WN [Pm-3m, #221], (100) face by RPBE → adsorption energy of H by RPBE -0.17 eV, adsorption energy of OH by RPBE -0.54 eV, adsorption energy of H less that of OH by RPBE 0.37 eV
MgZnO2 [R-3m, #166] by DFT-r2SCAN → density 5.32 g/cm³, energy above competing phases 49 meV/atom, cohesive energy 4.46 eV/atom
Y5Ge3 [P63/mcm] by r²SCAN+rVV10 → volume 24.9 Å³/atom
Tl2Zn3S4 [Ibam], (001) surface by DFT-r2SCAN → surface energy 0.19 J/m2